First-principles data

HgZn$_3$SeTe$_3$ [Pmm2, #25] by HSE06 hybrid DFT (remark: without LO-TO splitting) → maximum zone-center phonon frequency (no LO-TO splitting) 192 1/cm
Nb$_3$Fe [Fm$\bar{3}$m, #225], in the unit cell of Nb$_3$Ru by r2SCAN meta-GGA (remark: without LO-TO splitting) → maximum zone-center phonon frequency (no LO-TO splitting) 224 1/cm
MnNi$_5$ [Cmmm, #65] by MACE-MPA-0 (machine-learned potential) (remark: without LO-TO splitting) → maximum zone-center phonon frequency (no LO-TO splitting) 250 1/cm
Sr$_2$CdP$_2$ [Cmc2$_1$, #36] by r2SCAN meta-GGA (remark: without LO-TO splitting) → maximum zone-center phonon frequency (no LO-TO splitting) 264 1/cm
Ge$_2$BiAsSe$_5$ [Cm, #8] by DFT (PBEsol) (remark: without LO-TO splitting) → maximum zone-center phonon frequency (no LO-TO splitting) 201 1/cm
HfSn3O8 [Pm] by DFT (PBEsol) (remark: without LO-TO splitting) → maximum zone-center phonon frequency (no LO-TO splitting) 739 1/cm
SrMgHfPt$_2$ [I$\bar{4}$m2, #119] by HSE12s (remark: without LO-TO splitting) → maximum zone-center phonon frequency (no LO-TO splitting) 295 1/cm
CdHgSTe [R3m, #160] by MACE-MPA-0 (machine-learned potential) (remark: without LO-TO splitting) → maximum zone-center phonon frequency (no LO-TO splitting) 256 1/cm
Sr3PBr3 [Pm-3m] by PET-OMAD-S (machine-learned potential) (remark: without LO-TO splitting) → maximum zone-center phonon frequency (no LO-TO splitting) 188 1/cm
AlZn$_3$ [R$\bar{3}$m, #166] by vdW-DF-cx (remark: doubtful: the cells may differ in a second way, such as a distortion that only some of them made, so their differences needn't come from the stated change; without LO-TO splitting) → maximum zone-center phonon frequency (no LO-TO splitting) 254 1/cm
InGa$_2$N$_2$As [P3m1, #156], biaxial ε$_∥$ = +3.6%, (10$\bar{1}$0) plane by SevenNet-l3i5 (machine-learned potential) (remark: without LO-TO splitting) → maximum zone-center phonon frequency (no LO-TO splitting) 477 1/cm
NaHf$_2$N$_3$ [P$\bar{3}$m1, #164], biaxial ε$_∥$ = +0.5%, (0001) plane by HSE06 hybrid DFT (remark: without LO-TO splitting) → maximum zone-center phonon frequency (no LO-TO splitting) 652 1/cm